{"compound": "RuPtO4", "space_group": "Cmmm, orthorhombic", "system": "at 4 GPa", "method": "GGA-PBEsol", "electronic density of states near the Fermi level (within about 0.2 eV) [states/eV per atom]": 0.616}
{"compound": "SrAg2Te2", "space_group": "P-3m1", "method": "LDA", "formation enthalpy [eV/atom]": -0.69}